monoclinic hafnia (space group P2_1/c), Si_Hf–W_Hf complex, charge -1, spin 1/2, about C1 symmetry, nucleus: O with 1 Si at 1.70 Å and 2 Hf at 2.13 Å, 5.72 Å from the atom with the most spin
functional: PBEsol on HSE06 geometries
remark: may be spin-contaminated
isotropic ¹⁷O hyperfine coupling a: 28.5 MHz
axial ¹⁷O hyperfine coupling b (A∥ = a + 2b): 6.91 MHz
quadrupole coupling eQVzz/h of ¹⁷O: 2.32 MHz
net spin on the atom (in its Voronoi cell): -0.044 electrons

alpha-aluminum oxide, Ca_Al–La_Al complex, charge 0, spin 1/2, about C1 symmetry, nucleus: O with 4 Al at 1.84 to 1.98 Å, 2.74 Å from the atom with the most spin
functional: HSE06 hybrid DFT
isotropic ¹⁷O hyperfine coupling a: -3.55 MHz
axial ¹⁷O hyperfine coupling b (A∥ = a + 2b): -3.70 MHz
quadrupole coupling eQVzz/h of ¹⁷O: 2.28 MHz
field-gradient asymmetry η: 0.37
net spin on the atom (in its Voronoi cell): 0.019 electrons
net s spin on the atom (in its PAW sphere): 0.001 electrons

rutile germania, Si_Ge–V_O complex, charge +1, spin 1/2, about C2v symmetry, nucleus: O with 3 Ge at 1.87 to 1.93 Å, 1.87 Å from the atom with the most spin
functional: HSE06 hybrid DFT
remark: this charge is never the stable one
isotropic ¹⁷O hyperfine coupling a: -163 MHz
axial ¹⁷O hyperfine coupling b (A∥ = a + 2b): -15.8 MHz
quadrupole coupling eQVzz/h of ¹⁷O: 8.99 MHz
field-gradient asymmetry η: 0.05
net spin on the atom (in its Voronoi cell): 0.106 electrons
net s spin on the atom (in its PAW sphere): 0.018 electrons

monoclinic ZrO2 (space group P21/c), Ge on Zr's site next to N on O's site, charge 0, spin 1/2, on the O site with 3 Zr at a mean 2.09 Å, about C1 symmetry, nucleus: O with 1 Ge at 2.00 Å and 3 Zr at 2.18 to 2.34 Å, 2.9 Å from the atom with the most spin
functional: DD-PBE0 on HSE06 geometries
remark: this charge is never the stable one
isotropic ¹⁷O hyperfine coupling a: -3.11 MHz
axial ¹⁷O hyperfine coupling b (A∥ = a + 2b): -2.80 MHz
quadrupole coupling eQVzz/h of ¹⁷O: -3.41 MHz
net spin on the atom (in its Voronoi cell): 0.014 electrons

cubic yttria (space group Ia-3), H_i–O_i complex, charge 0, spin 1/2, about C1 symmetry, nucleus: O with 1 O at 2.23 Å and 4 Y at 2.25 to 2.47 Å, part of the defect and with the most spin
functional: PBEsol on HSE06 geometries
remark: this charge is never the stable one
isotropic ¹⁷O hyperfine coupling a: -33.3 MHz
axial ¹⁷O hyperfine coupling b (A∥ = a + 2b): -77.7 MHz
quadrupole coupling eQVzz/h of ¹⁷O: -9.06 MHz
net spin on the atom (in its Voronoi cell): 0.508 electrons

beta-gallium(III) oxide (space group C2/m), Hf_Ga–Mg_Ga complex, charge +1, spin 1/2, on the Ga site with 6 O at a mean 2.00 Å and the Ga site with 6 O at a mean 2.00 Å, about C1 symmetry, nucleus: O with 2 Ga at 1.81 to 1.82 Å and 1 Mg at 1.98 Å, 2.89 Å from the atom with the most spin
functional: r2SCAN on HSE06 geometries
remark: in a test radical the isotropic part was over 25% off the all-electron value
isotropic ¹⁷O hyperfine coupling a: -8.19 MHz
axial ¹⁷O hyperfine coupling b (A∥ = a + 2b): -9.42 MHz

rutile titania (space group P4_2/mnm), point defect Co_Ti, charge 0, spin 1/2, about C1 symmetry, nucleus: O with 2 Ti at 1.87 to 2.07 Å and 1 Co at 1.89 Å, 1.89 Å from the atom with the most spin
functional: r2SCAN on HSE06 geometries
remark: a lower, rearranged state exists; in a test radical the isotropic part was over 25% off the all-electron value
isotropic ¹⁷O hyperfine coupling a: -2.44 MHz
axial ¹⁷O hyperfine coupling b (A∥ = a + 2b): 5.60 MHz

magnesia (space group Fm-3m), F_O–Ti_Mg complex, charge +1, spin 1, about C4v symmetry, nucleus: O with 5 Mg at 2.09 to 2.14 Å and 1 Ti at 2.13 Å, 2.13 Å from the atom with the most spin, mean of 4 alike
functional: DD-PBE0 on HSE06 geometries
isotropic ¹⁷O hyperfine coupling a: 0.94 MHz
axial ¹⁷O hyperfine coupling b (A∥ = a + 2b): -2.08 MHz
quadrupole coupling eQVzz/h of ¹⁷O: 0.35 MHz
net spin on the atom (in its Voronoi cell): 0.034 electrons

quartz (silicon dioxide) (space group P3_221), Sn_Si–Cu_i complex, charge 0, spin 1/2, about C1 symmetry, nucleus: O with 1 Si at 1.61 Å, 1 Cu at 2.05 Å and 1 Sn at 2.11 Å, 2.11 Å from the atom with the most spin
functional: DD-PBE0 on HSE06 geometries
remark: this charge is never the stable one
isotropic ¹⁷O hyperfine coupling a: -144 MHz
axial ¹⁷O hyperfine coupling b (A∥ = a + 2b): -25.2 MHz
quadrupole coupling eQVzz/h of ¹⁷O: -2.97 MHz
net spin on the atom (in its Voronoi cell): 0.156 electrons

zircon-type hafnium orthosilicate, Y_Hf–H_i complex, charge -1, spin 1/2, about C1 symmetry, nucleus: O with 1 Si at 1.63 Å, 1 Hf at 2.09 Å and 1 Y at 2.41 Å, 1.9 Å from the atom with the most spin
functional: r2SCAN on HSE06 geometries
remark: this charge is never the stable one; in a test radical the isotropic part was over 25% off the all-electron value
isotropic ¹⁷O hyperfine coupling a: -65.1 MHz
axial ¹⁷O hyperfine coupling b (A∥ = a + 2b): -24.9 MHz

ordered Hf0.5Zr0.5O2 (space group Pc), Al_Hf–Ti_Hf complex, polar orthorhombic phase, Hf and Zr in alternate (001) planes, charge -2, spin 1/2, about C1 symmetry, nucleus: O with 1 Ti at 1.98 Å and 2 Zr at 2.04 to 2.16 Å, 1.98 Å from the atom with the most spin
functional: r2SCAN on HSE06 geometries
remark: in a test radical the isotropic part was over 25% off the all-electron value
isotropic ¹⁷O hyperfine coupling a: 4.50 MHz
axial ¹⁷O hyperfine coupling b (A∥ = a + 2b): -0.87 MHz

c-indium(III) oxide, point defect Te_O, charge +1, spin 1/2, about C1 symmetry, nucleus: O with 4 In at 2.17 to 2.26 Å, 3.51 Å from the atom with the most spin
functional: PBEsol on HSE06 geometries
remark: this charge is never the stable one
isotropic ¹⁷O hyperfine coupling a: -32.6 MHz
axial ¹⁷O hyperfine coupling b (A∥ = a + 2b): -4.90 MHz
quadrupole coupling eQVzz/h of ¹⁷O: 2.20 MHz
net spin on the atom (in its Voronoi cell): 0.039 electrons